Simulation summary

Compound & Symmetry & System & Theory & Remark & Result \\
\hline
monoclinic HfO2 & P21/c & F on O's site next to Sr on Hf's site, charge 0, spin 1/2, on the O site with 3 Hf at a mean 2.08 Å, about C1 symmetry, nucleus: F with 2 Hf at 2.07 to 2.20 Å and 1 Sr at 2.30 Å, part of the defect, 3.09 Å from the atom with the most spin & DFT-HSE06 & this charge is never the stable one & N↑ − N↓ in the atom's Voronoi cell 0.000 electrons \\
corundum-type Ga₂O₃ & - & Cu-for-Ga substitution (Cu_Ga), neutral defect with 2 unpaired electrons & DFT-r2SCAN & - & Cu off-centering distance d_off 0.07 Å \\
m-ZrO₂ & - & C-for-O substitution (C_O), O site with 3 Zr ligands, mean bond length 2.09 Å, net spin moment 2 μB when the charge is +2 and 1 μB when it is +1, metastable geometry at charge +1 & HISS & one charge is never the lowest (negative U); the spin is unsure & configuration coordinate displacement ΔQ for the +2/+1 transition 2.00 amu^½ Å; ΔR_max between charge states +2 and +1 0.12 Å \\
the reaction Ti(CH3)2Cp2* → Ti(CH2)(CH3)Cp2* + H* on N/Ti-terminated TiN(100) & - & - & rev-vdW-DF2 & - & breaking C-H bond distance at the TS 1.73 Å; magnitude of the imaginary frequency at the transition state in the rigid-slab approximation 91 cm-1; Bader charge on the adsorbate in the transition state (net) -0.21 e; zero-point energy correction to the forward activation energy -0.09 eV \\
amorphous Ga-Zn-O with Ga:Zn = 1:5 & - & O atom (bonded to 1 Ga and 2 Zn; 3.34 Å from the defect) (the higher in coupling of 2 such) at interstitial H (charge +1; as a hydroxyl; nearest metals Zn at 2.4 Å, Ga at 2.5 Å, Zn at 2.6 Å, Zn at 2.6 Å and Zn at 2.8 Å) & DFT-r2SCAN & such values missed their lab check; a learned potential made the glass; includes a lasting rearrangement of the glass & NQCC C_Q for ¹⁷O 4.88 MHz; η (EFG) 0.55 \\
(111)-oriented InSb surface & F-43m & one face of a slab cut with steps, 18.9 Å thick, lateral cell 9.27 by 9.27 Å, included angle 60°, Sb lying 0.11 Å under that face's outermost atom & DFT-r2SCAN & may depend on the slab's thickness & net Bader charge -0.61 e; minimum Sb-In distance 2.879 Å \\
MoSi₂ & I4/mmm & brittle cleavage along a (001) sheet of Sc solutes occupying Mo lattice sites, C11b structure, Sc sheet of 2.44 nm⁻² or 1 per 4 primitive surface cells, uncharged cell, fracture plane between atomic layers spaced 1.33 Å, Si outermost on each face & DFT-r2SCAN & - & cleavage stress σ at an opening of 2.2 Å (unrelaxed) 4.80 GPa \\
ZrHfO₄ & Pc & vacancy on the O sublattice next to a W-for-Hf substitution (V_O–W_Hf), +2 charge state, polar o-phase, Hf and Zr ordered on alternate (001) planes, O site with O–Hf = 2.13–2.25 Å (×2) and O–Zr = 2.13–2.26 Å (×2) & DFT-r2SCAN & such values missed their lab check, which had only other elements; the ground state's spin is unsure; the frozen core may make Hf's shifts 10 to 20% too large & Hf 4f XPS binding energy shift from the pristine host (initial-state approximation, one atom 3.0 Å away from the defect center) 0.03 eV \\